DFT results

| Crystal | Space group | Case | Functional | Calculated band gap [eV] |
|---|---|---|---|---|
| GeTeSe4 | No. 65 | - | rSCAN | 0.00 |
| NiPtSi2 | No. 31 | at 12 GPa | DFT-PBE | 0.00 |